| crystal | system | theory | remark | result |
|---|---|---|---|---|
| O interstitial in amorphous In-Ga-Zn-O (In:Ga:Zn = 2:1:2) | at a site where it rests at charge 0 as a peroxide ion, with O bonded to Zn at 2.10 Å, In at 2.20 Å, In at 2.21 Å, and O bonded to In at 2.28 Å, In at 2.41 Å, In at 2.51 Å | HISS | a learned potential made the glass; not checked against measurements, and a related check on crystals missed; a single hole may be bound too weakly; one site in one model | trap depth Ec − Et (-/0) 0.45 eV; trap depth Ec − Et (2-/-) 2.09 eV; trap level Et − Ev (-/0) 2.85 eV; trap level Et − Ev (2-/-) 1.21 eV |
| the gas-phase ion-pair formation e⁻ + SnCl2I2 → SnClI2⁺ + Cl⁻ + e⁻ | - | r2SCAN-D4//ωB97X-D3(BJ) | not checked against measurements | 0 K thermochemical limit for the reaction 7.82 eV |
| Zr-alloyed CaTiO₃ perovskite with 6 Zr on the Ti sublattice per 8 formula units | P21, one SQS, σij = 0, pseudocubic frame with a ≤ b ≤ c | LDA | the same calculation in PBEsol on the r2SCAN+rVV10 structure missed its lab check | optical relative permittivity parallel to a 5.01; b-axis optical permittivity 4.98; optical-frequency dielectric constant for E ∥ c 4.83 |
| Rh(acac)3* decomposition to Rh(CH₃C(O)CHC(CH₂)O)(acac)2* and H* over Rh(211) | acac: acetylacetonate | rev-vdW-DF2 | - | length of the breaking C-H bond in the transition state 1.44 Å; magnitude of the imaginary vibrational wavenumber at the saddle point, slab kept rigid 691 1/cm; q_Bader(ads) at the TS -0.50 e; ZPE correction to the forward barrier -0.20 eV |